* FeCuN (P4/nmm), at 8 GPa: TPSS mean density of states in a window of roughly ±0.2 eV centred on E_F 0.955 states/eV per atom, spin polarization near the Fermi level -45.01 %, maximum atom-resolved spin moment 2.318 μB